DFT results

| crystal | symmetry | system | theory | remark | result | experiment |
|---|---|---|---|---|---|---|
| PtRhB2 | I-4m2, #119 | at 4.5 GPa | DFT-HSE06 | - | density of states within about 0.2 eV of the Fermi energy 0.335 states/eV per atom; ⟨vF⟩ 6.604 10⁵ m/s | - |
| CoCuAl | P4/nmm, #129 | - | optB86b-vdW+SOC | - | theoretical energy band gap 0.00 eV | - |
| MgInAlSe3S | P1 | - | DFT-PBEsol | - | bulk elastic modulus 32 GPa | - |
| Hf3SnO8 | P-43m, #215 | - | DFT-PBEsol | - | bulk elastic modulus 239 GPa | - |
| InSc3Ag2 | P4/mmm, #123 | - | DFT-HSE06 | - | volume 21.0 Å^3/atom | - |
| Si3N2O3 | Cmcm, #63 | - | DFT-r2SCAN | doubtful: it relaxed to a cell whose proportions differ from the given one's by over 8% | average electron effective mass 0.55 m₀ | - |
| AgCd2AlS4 | I-42m, #121 | - | DFT-PBEsol | - | lowest zone-center optical phonon frequency (negative if imaginary) 42.55 cm⁻¹ | - |
| KCo2P2 | I4/mmm, #139 | - | DFT-HSE06 | - | E_f -0.37 eV/atom | - |
| SnSi4O9 | C2, #5 | - | DFT-r2SCAN | - | mean interatomic distance between silicon and its 4 nearest neighbouring atoms 1.662 Å | - |
| Mg2Ge3O8 | C2/m, #12 | - | DFT-PBEsol | - | volume 10.4 Å^3/atom | - |
| PbZnCd2Se2Te2 | Cm, #8 | - | HISS | - | theoretical energy band gap 1.90 eV | - |
| BeCu2GeSe4 | I-42m, #121 | - | DFT-r2SCAN | without LO-TO splitting | ω_max(Γ) 491 cm⁻¹ | - |
| TaMoCuPt | Pmmm, #47 | - | DFT-PBEsol | - | E_f -0.20 eV/atom | - |
| LiAgGa2Se4 | I-4 | - | DFT-PBEsol | - | orientationally averaged effective hole mass (harmonic average) 0.369 m₀; Hill shear modulus 18.01 GPa; aggregate Young's modulus Y (VRH) 47.99 GPa; ω_max(Γ) of the simulation cell 337.5 cm⁻¹; ΔE_mix vs. I-42d AgGaSe2 and I-42d LiGaSe2 -2.230 meV per atom; Poisson's ratio from the Hill-averaged bulk and shear moduli 0.332 | - |
| stannite Cu2ZnGeSe4 | I-42m | -3.6% uniaxial strain along [100] | SG4 | - | theoretical energy band gap 0.00 eV | unstrained Cu2ZnGeSe4 (phase not stated): band gap 1.63 eV (direct) |
| YClBr2 | C2/m, #12 | - | rVV10 | - | theoretical energy band gap 3.51 eV | - |